DFT results

| Compound | Symmetry | System | Method | Remark | Energy measured from that of the P21 ordering with an unlike-pair fraction of 67% [meV atom⁻¹] |
|---|---|---|---|---|---|
| LiAgCO3 | P1 | P1 order with 67% unlike pairs | PBEsol+D3 | doubtful: it relaxed to a cell whose proportions differ from the given one's by over 8% | 23.97 |